Simulation summary

According to r²SCAN, Ba$_{6}$In$_{2}$N (Fm-3m) has a minimum barium–nitrogen bond distance d$_{min}$ of 2.69 Å and a minimum barium–indium bond distance d$_{min}$ of 4.00 Å.
According to r²SCAN, HfZrPt$_{6}$ (P6$_{3}$/mmc) has a L* value of 79, an a* (CIELAB colour) of 1, a CIELAB b* of -1 and a chroma in the CIE L*a*b* colour space of 2.
At the r²SCAN level, LaZn2Al2 (P4/nmm) shows an unscreened Drude plasma energy of 4.73 eV, a smallest eigenvalue of the unscreened plasma frequency tensor of 4.13 eV, a lowest plasmon energy ħω_pl of 13.22 eV, a solar absorptance of an opaque sample of 41 %, a luminous transmittance T$_{lum}$ for a 10 nm thin film of 18 % and an energy width ΔE of the hyperbolic window of 0.00 eV.
According to r²SCAN, Sr$_{3}$Pt$_{7}$Sn$_{2}$ (R-3m) has an unscreened plasma frequency of 3.76 eV, a Fermi-surface rms average of v$_{F}$ of 5.87 ×10⁵ m/s, a figure of merit ρ$_{0λ}$ of 21.6 ×10⁻¹⁶ Ω m², a plasma frequency along the direction where it is lowest of 2.52 eV, a plasma frequency along the direction where it is highest of 5.44 eV and a resistivity scaling figure of merit ρλ for the best axis of 11.1 ×10⁻¹⁶ Ω m².
At the r²SCAN level, TiTaMn$_{2}$ (P4/mmm) shows a shear modulus μ of 83.7 GPa, a Young's modulus of 221 GPa, a Poisson's ratio σ of 0.32, a ρ$_{calc}$ of 10.3 g/cm³, a hydrostatic bulk modulus of 201 GPa and a universal elastic anisotropy index of 0.68.
According to r²SCAN, PtRhSnO$_{6}$ (P4$_{2}$nm) has a minimum rhodium–oxygen bond distance d$_{min}$ of 1.97 Å, a minimum platinum–oxygen bond distance d$_{min}$ of 1.99 Å and a minimum tin–oxygen bond distance d$_{min}$ of 2.03 Å.
According to r²SCAN, La$_{6}$ON$_{5}$ (C2/m) has a L* value of 51, an a* (CIELAB colour) of -1, a CIELAB b* of 0.00 and a chroma in the CIE L*a*b* colour space of 1.
At the r²SCAN level, V$_{2}$Ir$_{2}$GeSi (Pm) shows an E$_{form}$ of -0.7 eV/atom.